KLi2Sb [Fm-3m]
functional: WC
me*: 0.47 mₑ

CaF2 [Fm-3m], -3% biaxial strain in the (001) plane
functional: PBE+D3(BJ)
me*: 0.57 mₑ

GaP, under 0.5 GPa
functional: DFT (PBEsol)
me*: 0.32 mₑ
lab value: GaP (F-43m): electron mass 0.254 m_e (n-type, cyclotron mass, B along [100], pulsed-field cyclotron resonance)

O3-CoNaO₂, biaxially strained by +1% in the (0001) plane, cell otherwise fixed
functional: DFT (r2SCAN)
me*: 1.19 mₑ

AlScP₂ [P-4m2]
functional: DFT (PBE)
me*: 0.54 mₑ

ordered ZnS₀.₅Te₀.₅ [R3m]
functional: WC
remark: doubtful: the gap is so narrow that the bands may be inverted
me*: 0.10 mₑ

Zn2SeTe [P-4m2]
functional: r2SCAN+rVV10
me*: 0.13 mₑ

Al₂InSb₃ [P3m1]
functional: DFT (LDA)
remark: doubtful
me*: 0.06 mₑ

ordered Mg₀.₅Cd₀.₅Se [R-3m], constrained to the MgZnSe₂ lattice
functional: DFT (PBEsol)
me*: 0.24 mₑ

InAlN2 [P3m1]
functional: GLLB-SC
me*: 0.19 mₑ

CsAu [Pm-3m], -2.4% biaxial strain in the (110) plane
functional: DFT (PBEsol)
remark: doubtful
me*: 0.20 mₑ

tetragonal rutile SnO₂, under 6 GPa
functional: DFT (PBEsol)
me*: 0.19 mₑ
lab value: SnO2 (rutile, P42/mnm) at ambient pressure: electron mass 0.24 m_e